First-principles data

| Compound | Space group | Theory | Remark | Effective mass of electrons [mₑ] |
|---|---|---|---|---|
| LaY2O4I | P4/mmm | PBEsol | - | 0.88 |
| Cs2FCl | R-3m, rhombohedral | r2SCAN | - | 0.42 |
| Ba5RaAs3I3 | Cm, monoclinic | r2SCAN | doubtful | 0.46 |
| TlPN2 | Fd-3m, cubic | rVV10 | - | 0.25 |
| Mg3CoMn6O16 | P3m1, trigonal | HSE06 | not the ground state | 0.96 |
| PtSnSeS2 | C2/m | LDA | doubtful | 0.33 |
| Pb2Zn2STe3 | Pm, monoclinic | LDA | doubtful: the gap is so narrow that the bands may be inverted | 0.11 |
| ZrSnS4 | P2/m | HSE06+D3(BJ) | - | 0.39 |
| Zr2SnS2Se4 | P3m1, trigonal | r²SCAN+D3(BJ) | - | 0.48 |
| AgCuCdSnS4 | I-4 | HSE06 | - | 0.16 |
| RbGaBr2Cl | P-1, triclinic | r2SCAN | - | 0.84 |
| KLiBeTe2 | P3m1, trigonal | vdW-DF3-opt2 | - | 0.21 |